First-principles data

Q: What does r²SCAN give for BAl6Sb3As4 in C2/m, No. 12?
A: The calculated band gap is 0.00 eV.

Task: estimate the HSE06 result for ordered SrTe0.5S0.5 in P4/mmm, No. 123.
Answer: calculated band gap 2.76 eV

Task: estimate the HSEsol result for MgZn3Zr4Rh4 in I4mm.
Answer: calculated band gap 0.00 eV

Task: estimate the HSE06 result for SrAgZn in P4/nmm (on the lattice of SrPtZn).
Answer: calculated band gap 0.00 eV

Task: estimate the r²SCAN result for CsYHgF6 in P312 (+2% uniaxial strain along [0001], other dimensions held).
Answer: calculated band gap 4.06 eV

Task: estimate the HSE06 result for InGa6N7 in R3m.
Answer: calculated band gap 1.88 eV

Task: estimate the r2SCAN+D3(BJ) result for ordered ZrS0.5Se1.25Te0.25 in P3m1, No. 156.
Answer: calculated band gap 0.00 eV

Q: What does TASK give for ordered CaS0.75Se0.25 in P4/mmm, No. 123?
A: The calculated band gap is 3.60 eV.

Task: estimate the rVV10 result for Ti2NbTe2 in I4/mmm, No. 139 (lattice parameters set to Hf2NbTe2 values).
Answer: calculated band gap 0.00 eV

Q: What does GGA-PBEsol give for ordered PbSe0.25Te0.75 in P4/mmm, No. 123 (+3% biaxial strain in (110), no Poisson relaxation)?
A: The calculated band gap is 0.33 eV.

Experiment gives Si0.5Ge0.5 (alloy, amorphous) an optical gap of 1.45 eV (film, hydrogenated a-Si,Ge:H, about 50 at.% Ge, glow discharge, Tauc plot).
Q: What does MS2 give for zinc-blende Si0.5Ge0.5?
A: The calculated band gap is 0.96 eV.

Task: estimate the HSE06+D3(BJ) result for ordered GaTe0.25Se0.25S0.5 in Cm, No. 8.
Answer: calculated band gap 1.67 eV

Task: estimate the PBE0+SOC result for Lu3ScS4F4 in I4mm, No. 107.
Answer: calculated band gap 2.66 eV

Task: estimate the r²SCAN result for K2HfCl2I4 in C2/m, No. 12 (under uniaxial strain of -2.4% in the [001] direction).
Answer: calculated band gap 2.47 eV

Task: estimate the r2SCAN+D3(BJ)-ATM result for ordered Si0.5Ge0.5Cl2 in Pmn2_1, No. 31.
Answer: calculated band gap 2.15 eV

Q: What does HISS+SOC give for Ba2SrZn2 in P-3m1, No. 164?
A: The calculated band gap is 0.00 eV.

Q: What does HISS give for MgHg3S2Te2 in Amm2?
A: The calculated band gap is 0.86 eV.

Task: estimate the rVV10 result for ZrVI6 in P-31m (remark: not the ground state; doubtful: the gap is so narrow that the bands may be crossed or inverted).
Answer: calculated band gap 0.08 eV

Q: What does r²SCAN give for BeZn3Te4 in P-43m?
A: The calculated band gap is 2.29 eV.

Task: estimate the HSE06 result for MnHfF6 in R-3.
Answer: calculated band gap 5.94 eV

Q: What does DD-RSH-CAM+SOC give for CsBeAs in P4/nmm, No. 129?
A: The calculated band gap is 1.28 eV.

Q: What does mBEEF give for NbZr2C in Cmcm, No. 63?
A: The calculated band gap is 0.00 eV.

Task: estimate the r2SCAN+D3(BJ) result for HfNb2Te6 in P-31m, No. 162.
Answer: calculated band gap 0.00 eV

Q: What does HSE06 give for Ti3CN2 in P-3m1, No. 164?
A: The calculated band gap is 0.00 eV.

Task: estimate the r²SCAN result for GaAl4As5 in I-4.
Answer: calculated band gap 1.81 eV

Q: What does DSH give for Ca2In2O5 in I-42m, No. 121?
A: The calculated band gap is 3.91 eV.

Experimentally, unstrained AgInSe2 (I-42d) has a band gap of 1.18 eV.
Q: What does r2SCAN+D3(BJ)-ATM give for AgInSe2 in P-4m2, No. 115 (lattice parameters set to AgGaSe2 values)?
A: The calculated band gap is 0.42 eV.

Task: estimate the HSE06 result for Ti2Pd in Fmmm.
Answer: calculated band gap 0.00 eV

Task: estimate the rSCAN result for Sn4Si3C in P3m1, No. 156 (under biaxial strain of +2.25% in the (0001) plane).
Answer: calculated band gap 0.00 eV

Q: What does r²SCAN give for ordered WAl0.5Ga0.5S4 in Cm, No. 8 (shear strain of +6.75% between the [010] and [100] directions) (remark: doubtful: the gap is so narrow that the bands may be crossed or inverted)?
A: The calculated band gap is 0.13 eV.

Task: estimate the GGA-PBEsol result for LaRuBiO6 in P312, No. 149.
Answer: calculated band gap 0.24 eV

Task: estimate the PBEsol+U+SOC result for SrLaPt2Ge6 in Amm2, No. 38.
Answer: calculated band gap 0.00 eV